## Fe3CoNi3 (space group R3m)
MACE-MPA-0 (machine-learned potential) results
formation energy from the elements: 0.04 eV atom⁻¹